Calculated properties

| Formula | Symmetry | Theory | Energy of formation [eV/atom] |
|---|---|---|---|
| CdGaAlSe₃Te | P1 | r²SCAN | -0.8 |